Task: estimate the Slack's formula on r2SCAN's elastic constants result for triclinic sodium orthogermanate (P1̄).
Answer: κL (Slack, 300 K) 2.98 W m-1 K-1

Task: estimate the Slack's formula on r2SCAN's elastic constants result for larnite (dicalcium silicate).
Answer: κL (Slack, 300 K) 4.85 W m-1 K-1

Task: estimate the Slack's formula on r2SCAN+rVV10's elastic constants result for CuGa2AsTe2 (I-4m2).
Answer: κL (Slack, 300 K) 5.7 W m-1 K-1

Q: What does Slack's formula on r2SCAN's elastic constants give for triclinic Al₃Ba₃N₅ (P1̄)?
A: The κL (Slack, 300 K) is 3.1 W m-1 K-1.

Q: What does Slack's formula on r2SCAN's elastic constants give for monoclinic BeF₆KY (P2₁/m)?
A: The κL (Slack, 300 K) is 2.03 W m-1 K-1.

Q: What does Slack's formula on r2SCAN's elastic constants give for Ca2InTaO6 (P21/c)?
A: The κL (Slack, 300 K) is 8.17 W m-1 K-1.

Task: estimate the Slack's formula on r2SCAN's elastic constants result for monoclinic ordered CuTe₀.₅Se₁.₅ (Cc).
Answer: κL (Slack, 300 K) 1.07 W m-1 K-1

Q: What does Slack's formula on r2SCAN's elastic constants give for orthorhombic MoO₆PTl (Fddd)?
A: The κL (Slack, 300 K) is 0.7 W m-1 K-1.